First-principles data

When intermetallic MgNbPd6 (P4/mmm, #123) is calculated with r2SCAN+SOC, the DOS within ~0.4 eV of E_F is 0.491 states/eV per atom.
We ran PBEsol on the barium iridium platinum germanide Ba2IrPt3Ge4 (P-4m2, #115) and found that its DOS within ~0.4 eV of E_F is 0.557 states/eV per atom.
We ran MACE-MPA-0 (machine-learned potential) on intermetallic Fe6Co2Pd3Ni (P4mm, #99) and found that its elastic modulus C44 is 105.0 GPa and its Hill-averaged Poisson ratio is 0.325.
When a neutral missing lead atom in HPbSeBr (C2/m, #12) (24-atom supercell, referenced to the pure elements) is calculated with mBEEF (remark: doubtful: it includes the strain energy of another functional's geometry), the ΔE_f is 2.19 eV.
We ran OFR2 on the (101) surface of LaRhAsF (P4/nmm) (7.3 Å film) (remark: doubtful: it includes the strain energy of another functional's geometry) and found that its surface energy is 1.14 J m-2.
We ran PBEsol on a neutral Zn-on-Sn antisite in BeZnSn2As4 (I-42m) (32-atom cell) and found that its calculated E_gap (HOMO-LUMO) is 0.000 eV.
When BaSrCaLaTe4 (P2/m, #10) is calculated with PBEsol, the enthalpy of formation is -1.67 eV atom⁻¹.
We ran rev-vdW-DF2 on Mo4S3Te5 (Cm) and found that its calculated energy band gap is 0.24 eV.
We ran r2SCAN+rVV10 on a manganese dopant on a niobium site in intermetallic Nb2V3Al (P63/mmc, #194) (1/12 substitution) and found that its DOS within ~0.4 eV of E_F is 1.010 states/eV per atom, its spin polarisation near the Fermi level is -1.32 %, its total spin magnetic moment of the cell is 1.317 Bohr magnetons and its highest spin magnetic moment among all atomic sites is 3.607 Bohr magnetons.
When a copper dopant on an iron site in iron indium oxide FeIn2O4 (I41/amd, #141) (1/4 substitution) is calculated with HSE06, the DOS within ~0.4 eV of E_F is 0.162 states/eV per atom, the spin polarisation near the Fermi level is -55.26 %, the total spin magnetic moment of the cell is 13 Bohr magnetons and the highest spin magnetic moment among all atomic sites is 4.048 Bohr magnetons.
When the (10-10) surface plane of rubidium sodium gold antimonide Rb3Na2AuSb2 (R-3m, #166) (8.3 Å thick film) is calculated with HSE06, the work function Φ is 2.59 eV.
When the tantalum niobium carbide TaNbC (P3m1, #156) is calculated with r2SCAN+SOC, the DOS within ~0.4 eV of E_F is 0.289 states/eV per atom.
When the lanthanum gold silicide La3Au2Si4 (C2/m, #12) is calculated with PBEsol, the enthalpy of formation is -0.88 eV atom⁻¹.
When the (110) surface plane of intermetallic HfTiMnRh (P4mm, #99) (4.4 Å thick film) is calculated with r2SCAN+SOC (remark: doubtful), the net spin moment is 0.45 μB/atom.
We ran HSE06 on the (110) surface plane of intermetallic Pt2Ni3 (I4/mmm, #139) (5.7 Å thick film) and found that its calculated energy band gap is 0.00 eV.
When SnGe2Te3 (P21/m, #11) is calculated with PBEsol, the volume per atom is 28.5 A^3/atom.
We ran HSE06 on a tellurium dopant on an arsenic site (next to 2 Ga and 2 In) in InGa5P4As2 (Pm, #6) (1/4 substitution) (remark: doubtful: the k-mesh, or the interpolation on it, may be too coarse) and found that its calculated widest band gap in the vicinity of the Fermi level is 1.430 eV.
We ran PBEsol on Bi substituting for Pd in PdSe2 (Pa-3) (1 in 8) and found that its ΔE_sub is 1.04 eV.
When a neutral missing magnesium atom in a sheet of Mg2SeI2 (supercell of 35 atoms) is calculated with r2SCAN, the thickness between the outermost atoms is 6.570 Å, the mean outward displacement of first-shell atoms from the defect site is 0.073 Å and the maximum displacement of a host atom from its unrelaxed position is 0.149 Å.
We ran revPBE0 on a neutral missing lead atom in lead cadmium sulfide Pb2CdS3 (P-3m1, #164) (supercell of 24 atoms) (remark: doubtful: the k-points may have missed a band edge, or a crossing of bands) and found that its calculated E_gap (HOMO-LUMO) is 0.575 eV.
When the (100) surface plane of calcium iridium boride Ca3Ir2B (C2/c, #15) (13.4 Å thick film) is calculated with PBEsol, the work function Φ is 3.09 eV.
We ran PBEsol+DMFT on intermetallic HfFe2Al (P4/mmm, #123) and found that its largest local d moment surviving at long times in the paramagnet is 0.447 Bohr magnetons and its highest instantaneous on-site magnetic moment of the d electrons is 1.716 Bohr magnetons.
We ran LDA on a neutral missing bismuth atom in intermetallic Pd3Au4Bi (I4/mmm, #139) (supercell of 32 atoms) and found that its DOS within ~0.4 eV of E_F is 0.553 states/eV per atom.
When a zirconium dopant on a lanthanum site in magnesium lanthanum iridium germanide MgLaIr2Ge2 (P-3m1, #164) (1/6 substitution) is calculated with r2SCAN, the a is 4.314 Å, the cell parameter along the c axis is 6.921 Å, the ⟨d⟩ from the doped site to its 14 NNs is 3.216 Å and the volumetric strain based on volume per atom is -1.389 %.
When the (100) surface of BaNb2O6 (Pbam) (9.1 Å film) is calculated with r2SCAN, the surface energy is 0.77 J m-2.
We ran HSE06 on a film with its surfaces parallel to the (100) planes of lanthanum scandium germanide La2ScGe2 (film thickness ~8 Å, plane indexed on the ordered lattice, Y replacing the outermost La atoms) and found that its calculated energy band gap is 0.00 eV.
When the (100) surface plane of intermetallic Ta6Nb5 (C2/m, #12) (17.6 Å thick film) is calculated with r2SCAN+rVV10 (remark: doubtful: it includes the strain energy of another functional's geometry), the surface energy is 2.95 J m-2.
We ran BEEF-vdW on a freestanding sheet of InGa5Te4S2 (Cm, #8) (2-layer) and found that its calculated energy band gap is 1.28 eV.
When the (10-11) surface plane of lanthanum silver telluride LaAg8Te6 (R-3, #148) (12.6 Å thick film) is calculated with PBEsol, the mean nearest-neighbour distance is 2.764 Å, the separation of the film's two opposite outermost atomic planes is 12.32 Å and the minimum atomic pair distance r_min is 2.658 Å.
When Pb substituting for Si (3-fold site) in Sc3Cu4Si4 (C2/m) (1 in 12) is calculated with r2SCAN, the a is 7.571 Å, the b is 13.15 Å, the cell parameter along the c axis is 3.966 Å, the ⟨d⟩ from the doped site to its 3 NNs is 2.614 Å and the volumetric strain based on volume per atom is 2.544 %.
We ran r2SCAN on an indium dopant on an antimony site in famatinite Cu3SbS4 (I-42m, #121) (1/4 substitution) and found that its ΔE_sub is -1.36 eV.
When a film with its surfaces parallel to the (101) planes of intermetallic Sr2Ag2In (approximately 9 Å thick, indexed in the unit cell of the ordered structure) is calculated with r2SCAN, the DOS within ~0.2 eV of E_F is 0.630 states/eV per atom.